Computed values

Mg + Tl system (two neutral atoms in free space), lowest-energy electronic solution found, vs. two non-interacting atoms by scalar-relativistic Hartree-Fock (remark: not checked against measurements) => energy relative to the separated atoms at R = 0.25 Å 9205.5 eV, energy relative to the separated atoms at R = 0.3 Å 5916.3 eV, energy relative to the separated atoms at R = 0.35 Å 3998.4 eV, energy relative to the separated atoms at R = 0.4 Å 2802.4 eV, energy relative to the separated atoms at R = 0.45 Å 2008.6 eV, energy relative to the separated atoms at R = 0.5 Å 1463.0 eV
Zn + As system (two neutral atoms in free space), lowest-energy electronic solution found, vs. two non-interacting atoms by scalar-relativistic ωB97M-V (remark: not checked against measurements) => energy relative to the separated atoms at R = 0.6 Å 868.1 eV, energy relative to the separated atoms at R = 0.7 Å 507.5 eV, energy relative to the separated atoms at R = 0.8 Å 296.8 eV, energy relative to the separated atoms at R = 0.9 Å 171.9 eV, energy relative to the separated atoms at R = 1 Å 103.1 eV, energy relative to the separated atoms at R = 1.1 Å 64.14 eV